Q: What does DFT-PBEsol give for SnCd3SeTe3 [R3m, #160]?
A: The electronic density of states near the Fermi level (within about 0.2 eV) is 0.035 states/eV per atom.

Q: What does BEEF-vdW give for TaZrC2 [R3m, #160]?
A: The electronic density of states near the Fermi level (within about 0.2 eV) is 0.477 states/eV per atom and the mean carrier speed at the Fermi energy is 3.587 10⁵ m/s.

Q: What does MS-B86bl give for BaPd2 [P6/mmm, #191]?
A: The electronic density of states near the Fermi level (within about 0.2 eV) is 0.183 states/eV per atom and the mean carrier speed at the Fermi energy is 4.633 10⁵ m/s.

Task: estimate the WC result for TaCu3Zn2 [P4/mmm, #123].
Answer: electronic density of states near the Fermi level (within about 0.2 eV) 0.408 states/eV per atom

Q: What does DFT (r2SCAN) give for ordered Mg0.75Cd0.25 [Fm-3m, #225] (on the lattice of Mg3Nd)?
A: The electronic density of states near the Fermi level (within about 0.2 eV) is 0.410 states/eV per atom and the mean carrier speed at the Fermi energy is 12.79 10⁵ m/s.

Task: estimate the DFT (r2SCAN) result for ordered BaZn2Al0.5Ga0.5Pb [Amm2, #38] (remark: doubtful).
Answer: electronic density of states near the Fermi level (within about 0.2 eV) 0.367 states/eV per atom

Q: What does DFT-PBEsol give for Zr4AuCu [I422, #97]?
A: The electronic density of states near the Fermi level (within about 0.2 eV) is 1.310 states/eV per atom.

Task: estimate the PBEsol+SOC result for moncheite (PtTe2) (-0.5% uniaxial strain along [11-20]).
Answer: electronic density of states near the Fermi level (within about 0.2 eV) 0.446 states/eV per atom and mean carrier speed at the Fermi energy 4.993 10⁵ m/s